Simulation summary

| Compound | Space group | Functional | Bulk modulus [GPa] |
|---|---|---|---|
| Al<sub>6</sub>AsP<sub>5</sub> | Cm, #8 | PET-OMat-S (machine-learned potential) | 80 |
| MoIrO<sub>4</sub> | P2<sub>1</sub>/c, #14 | PET-OMat-S (machine-learned potential) | 221 |
| ordered HgS<sub>0.2</sub>Te<sub>0.8</sub> | Imm2, #44 | PET-OMAD-S (machine-learned potential) | 42 |
| ordered MgSn<sub>0.25</sub>Si<sub>0.75</sub>N<sub>2</sub> | R3m, #160 | PBE | 135 |